First-principles data

interstitial H in amorphous Sn-Zn-O with an Sn/Zn atomic ratio of 1/1 / HISS + transition-state theory with r2SCAN prefactors (remark: a learned potential made the glass; the activation energy is too high, to judge by measurements on In-Ga-Zn oxides) / standard deviation across samples of the Arrhenius activation energy of defect diffusion, charge state +1, 100 to 400 °C 0.14 eV
H interstitial in amorphous Ga2O3 / HISS + transition-state theory with r2SCAN prefactors (remark: a learned potential made the glass; the activation energy is too high, to judge by measurements) / standard deviation across samples of the Arrhenius activation energy of defect diffusion, charge state +1, 100 to 400 °C 0.24 eV
interstitial H in amorphous In-Si-O with an In/Si atomic ratio of 5/1 / HSE06 (relaxed in HSE06) + transition-state theory with r2SCAN prefactors (remark: a learned potential made the glass; the activation energy is too high, to judge by measurements on In-Ga-Zn oxides) / standard deviation across samples of the Arrhenius activation energy of defect diffusion, charge state +1, 100 to 400 °C 0.18 eV